PBEsol predicts that a neutral silver-site vacancy (VAg) in SnAg2Au9 in #123 (24-atom cell, μi = μi(pure element)) has a defect formation energy of 0.78 eV. MACE-MPA-0+D3(BJ) (machine-learned potential) gives a neutral potassium-site vacancy (VK) (10-fold site) in AuK5O2Te in #123 (36-atom cell, μi = μi(pure element)) a defect formation energy of 1.94 eV.